First-principles data

When hafnium orthosilicate (HfSiO4) (space group Cmmm) is calculated with PBE0, the calculated VBM–CBM gap is 4.32 eV. Experimentally, HfSiO4 (amorphous) has a band gap of 6.0 eV.

We ran PBEsol on the Sc-Hf-Mo-Ga compound ScHfMo2Ga2 (space group Amm2) (-1.5% uniaxial strain along [010]) and found that its volume per atom is 17.0 A^3/atom.

When the Cu-Zn compound CuZn (space group R-3m) (+0.75% biaxial strain in the (0001) plane) is calculated with PBEsol, the lattice parameter a is 2.640 Å, the lattice parameter c is 12.41 Å, the volumetric mass density is 8.574 g/cc, the avg. NN distance r_NN is 2.570 Å, the shortest Zn nearest-neighbour distance is 2.570 Å and the maximum distance from Zn to its first-shell neighbors is 2.640 Å. In the lab, unstrained CuZn (zhanghengite, Pm-3m) shows a density of 8.32 g/cm³ (calculated from X-ray cell).

We ran PBEsol on Ni2AgGe (nickel silver germanide) (space group Fm-3m) (on the lattice of Ni2ZnGe) and found that its calculated VBM–CBM gap is 0.00 eV.

When MnS2 (space group Pnma) (+0.8% biaxial strain in the (001) plane) is calculated with PBEsol, the DOS near E_F (about ±0.4 eV) is 0.464 states/eV per atom, the max. atomic spin moment m_s is 2.132 μ_B, the total energy per atom referenced to zero strain is 0.940 meV per atom and the avg. in-plane stress (+ = tension) is 1.268 GPa. When unstrained MnS2 (Pa-3) is measured, the ordered moment is 5 μB (for Mn, 4.2 K).

We ran PBE on LaAgOS (space group P3m1) (remark: without LO-TO splitting) and found that its ω_max(Γ) is 265 1/cm.

We ran PBE on Mn3Se2Te (space group P3m1) (on the lattice of Cu3Se2Te) and found that its DOS near E_F (about ±0.4 eV) is 0.700 states/eV per atom, its spin polarisation near the Fermi level is -10.12 % and its max. atomic spin moment m_s is 3.987 μ_B.

We ran PBE on the V-Zn-Sn compound V10ZnSn7 (space group P-31m) and found that its volume per atom is 16.9 A^3/atom.

When Ba3SrNb2O9 (space group P-3m1) (+3% biaxial strain in the (0001) plane) is calculated with SCAN, the calculated VBM–CBM gap is 3.08 eV.

When ZrTiN2 (space group C2/m) (C2/m order) is calculated with r2SCAN, the lattice parameter a is 13.68 Å, the lattice parameter b is 3.128 Å, the lattice parameter c is 6.256 Å, the volumetric mass density is 6.393 g/cc, the avg. NN distance r_NN is 2.169 Å and the interaxial angle β in the conventional cell is 103.3 °.

When KPrH2 (potassium praseodymium hydride) (space group P-3m1) is calculated with r2SCAN, the net magnetic moment μ is 0.84 μ_B/atom.

When orthorhombic barium orthosilicate (at 3 GPa) is calculated with HSE06@PBE, the calculated direct band gap is 6.753 eV.

We ran LDA on AgBiO2 (silver bismuth oxide) (space group P4mm) (remark: doubtful: it includes the strain energy of another functional's geometry) and found that its formation energy is -0.78 eV/atom.

We ran HSE06@PBE on Pb2ZrSnO6 (lead zirconium tin oxide) (space group Amm2) (-2% biaxial strain in the (001) plane) and found that its calculated direct band gap is 3.416 eV.

When the Au-Ag compound AuAg (space group P-6m2) is calculated with PBE, the volumetric mass density is 14.08 g/cc, the avg. NN distance r_NN is 2.927 Å, the lattice parameter a is 2.927 Å, the lattice parameter c is 4.847 Å and the shortest interatomic distance involving Au is 2.927 Å.

When In3P2As (space group P6_3mc) is calculated with GFN1-xTB (tight binding), the modulus of rigidity (Hill average) is 21.38 GPa, the aggregate Young's modulus Y (VRH) is 57.59 GPa, the ΔE relative to the P3m1 ordered structure (33% unlike pairs) is 0.710 meV per atom, the Poisson's ratio from the Hill-averaged bulk and shear moduli is 0.347, the calculated Vickers hardness (empirical relation) is 3.229 GPa and the polycrystalline longitudinal elastic wave velocity v_l is 4.304 km/s.